Formula; Case; Functional; Remark; Result
a bilayer of α-In2Se3-type In2S3 (fourfold side down) on α-In2Se3-type In2S3 (fourfold side up) with its upper layer shifted 5/12 of the cell's long diagonal from AcBbA AbBcA stacking; sites lettered from the bottom, anions in capitals, AcBbA BcCaB is at 1/3; r2SCAN+rVV10; "not checked against measurements; a layer's own planes slip at some shifts, so it may keep its form only by symmetry"; "energy difference from the AcBbA BcCaB-stacked bilayer 10.21 meV per unit cell; perpendicular distance between facing atomic planes of neighbouring layers 3.083 Å; out-of-plane potential difference (top minus bottom, in vacuum) 17.5 mV"
bilayer of α-In2Se3-type Ga2Se3 (fourfold side down) on α-In2Se3-type Ga2Se3 (fourfold side up) in AcBbA AbBcA stacking; stacking order: bottom → top, anions: uppercase; optB86b-vdW; "not checked against measurements; sensitive to the choice of valence shells"; "energy difference from the AcBbA BcCaB-stacked bilayer 76.10 meV per unit cell; perpendicular distance between facing atomic planes of neighbouring layers 3.880 Å"
a bilayer of α-In2Se3 (fourfold side down) on α-In2Se3 (fourfold side up) with its upper layer shifted 5/12 of the cell's long diagonal from AcBbA AbBcA stacking; at +2% biaxial strain, sites lettered from the bottom, anions in capitals, AcBbA BcCaB is at 1/3; r2SCAN+rVV10; "not checked against measurements; a layer's own planes slip at some shifts, so it may keep its form only by symmetry"; "energy difference from the AcBbA BcCaB-stacked bilayer 11.80 meV per unit cell; perpendicular distance between facing atomic planes of neighbouring layers 3.152 Å; out-of-plane potential difference (top minus bottom, in vacuum) 7.8 mV"